DFT results

Cu₃W₂O₈ (P-1, No. 2) / r²SCAN / ΔH_f -1.64 eV/atom
LiMnP3O9 (P212121) / r²SCAN / theoretical lowest direct bandgap 4.10 eV
WMo₂Ni₃Pd₃ (Pmmn, No. 59), (001)-oriented surface, spin polarisation off / r²SCAN / E_surf 2.11 J m-2
HgZn₄Ga₁₆Ge₃As₂₄ (P2, No. 3), (001)-oriented surface / r²SCAN / E_surf 0.61 J m-2
TaNbPt4 (C2/m) / r²SCAN / average volume per atom 15.8 Å^3/atom
Mg16Ti15OsO48 (R3) / r²SCAN (remark: the magnetic order is undecided) / total magnetic moment per atom 0.03 μB/atom
Hf₆C₅ (C2/m, No. 12) / r²SCAN / G-modulus 166 GPa / elastic modulus 394 GPa
CsSr3Ni8Ge2As6 (P4/mmm) / r²SCAN / total magnetic moment per atom 0.00 μB/atom
Fe14Ni5Ge10 (Amm2) / r²SCAN / density ρ 8.26 g/cm³ / formation energy with respect to competing phases 94 meV per atom / cohesive energy 4.44 eV/atom / density of states at the Fermi level 0.47 per eV per atom
Co₂Ga₄O₉ (C2/m, No. 12) / r²SCAN / G-modulus 87 GPa / elastic modulus 227 GPa
NaSr₂YCu₂Zn₂ (P-6m2, No. 187) / r2SCAN+rVV10 / Wulff-shape surface energy Σγ_hkl A_hkl/ΣA_hkl 0.52 J m-2 / relative area of the most exposed facet family in the Wulff construction 54 % / flatness of the Wulff construction 2.78 / elongation of the Wulff shape 1 / ECS sphericity 0.79 / E_form (5 nm NP) -0.030 eV/atom
Li₄Zn₅Ga₂SiAs₈ (P-42m, No. 111) / r²SCAN / G-modulus 45 GPa / elastic modulus 109 GPa
LuAlSeS2 (R3m) / r²SCAN / total magnetic moment per atom 0.00 μB/atom
InGa₂AlO₆ (C2/m, No. 12) / r²SCAN / average volume per atom 11.0 Å^3/atom
Mg₄NbV₄P₁₅O₄₈ (P1, No. 1) / r2SCAN+U (remark: the magnetic order is undecided) / total magnetic moment per atom 0.17 μB/atom
HgZnTi₅N₄ (P3m1, No. 156) / r²SCAN / density ρ 7.25 g/cm³ / formation energy with respect to competing phases 33 meV per atom / cohesive energy 5.51 eV/atom / density of states at the Fermi level 0.54 per eV per atom